Crystal	Space group	Functional	Result
Cu2 F9 Mg1 Tl3	Pmm2, no. 25	r²SCAN+U	maximum spin moment within an atomic sphere 0.83 μB
Ba3 C3 N3 Ru1	P6₃/m, no. 176	r2SCAN	g(EF) 0.21 per eV per atom
Ca2 Ga1 In3 Pt2	Cm, no. 8	r2SCAN	plasma energy 4.66 eV; root-mean-square Fermi velocity 6.72 ×10⁵ m/s; product of electrical resistivity ρ and carrier mean free path λ 16.1 ×10⁻¹⁶ Ω m²; minimum plasma energy ħω_p 3.87 eV; maximum plasma frequency 5.07 eV; resistivity × MFP along the best axis 13.9 ×10⁻¹⁶ Ω m²
Au4 Ga7 La3	C2/m, no. 12	r2SCAN	N(EF) including spin-orbit coupling 0.36 per eV per atom
Ag2 Cr1 F7	C2/c, no. 15	r²SCAN+U	net magnetization 0.1 μB/atom
Ag3 F8 Rh1	C222, no. 21	HSE06	calculated band gap 0.4 eV
C₁₀H₁₆CdN₂O₄S₄	P1̄, no. 2	r²SCAN+rVV10	formation energy -0.3 eV atom⁻¹
As2 Mn1 Sr2	Cmc2₁, no. 36	r²SCAN+rVV10 shifted to the HSE06 gap	real part of the refractive index for E ∥ a at 589 nm 3.52; nb(589 nm) 3.61; index of refraction for c-polarized light (589 nm) 3.68